First-principles data

compound  symmetry  system  method  polar phonon's effective energy [meV]  longitudinal modulus, as AMSET was given it [GPa]
Ag2CdSnTe4  #82  temperature: 600, carriers: electrons, doping: 19  DFT-r2SCAN  17  59